At the r²SCAN level, interstitial Ag in CuAu-ordered GaAlAs2 (P-4m2) (an ordered alloy) (remark: the guest may have taken a host atom's site) shows a distance from the Ag atom to its nearest neighbour, As (charge -1) of 2.43 Å.